According to r2SCAN+rVV10, SiMe3Cl adsorbed on α-quartz SiO2(0001) with 9.7 geminal silanols per nm² (associative (non-dissociative) adsorption at 0.70 nm⁻²) has a surface distortion energy of 0.02 eV, an adsorbate preparation energy of 0.01 eV, an adsorbate-surface interaction energy E$_{int}$ at the adsorbed geometry of -0.43 eV and a nonlocal vdW term of the adsorption energy of -0.26 eV. According to r2SCAN+rVV10, MeNHNH2 adsorbed on hydroxylated α-Al2O3(0001), with 15.3 bridging OH per nm² (associative (non-dissociative) adsorption at 0.73 nm⁻²) has a surface distortion energy of 0.08 eV, an adsorbate preparation energy of 0.02 eV, an adsorbate-surface interaction energy E$_{int}$ at the adsorbed geometry of -0.85 eV and a nonlocal vdW term of the adsorption energy of -0.22 eV.